First-principles data

r2SCAN run on melt-quenched amorphous Fe₄₁B₂₃Co₂₃Zr₁₃ (remark: a learned potential made the glass; the density missed its lab check) finished: mean coordination by solid-angle shells = 11.880, mean bond length by solid-angle shells = 2.521 Å
r2SCAN run on melt-quenched amorphous Fe₆₃B₂₅Zr₁₂ (remark: a learned potential made the glass; the density missed its lab check) finished: mean coordination by solid-angle shells = 11.900, mean bond length by solid-angle shells = 2.53 Å
r2SCAN run on melt-quenched amorphous Ni₈₅W₈Zr₇ (remark: a learned potential made the glass; the density missed its lab check) finished: mean coordination by solid-angle shells = 12.140, mean bond length by solid-angle shells = 2.536 Å
r2SCAN run on melt-quenched amorphous Co₅₈Fe₂₇Y₁₅ (remark: a learned potential made the glass; the density missed its lab check) finished: mean coordination by solid-angle shells = 12.310, mean bond length by solid-angle shells = 2.697 Å
r2SCAN run on melt-quenched amorphous Cu₅₇Y₄₃ (remark: a learned potential made the glass; the density missed its lab check) finished: mean coordination by solid-angle shells = 11.573, mean bond length by solid-angle shells = 3.026 Å